First-principles data

Cu20Zn3Be7O40 in I-4m2, No. 119, species: H2O by DFT (r2SCAN) → −ΔE_rxn for H2O uptake 0.68 eV per molecule, H2O uptake by weight in the first reaction step 5.8 %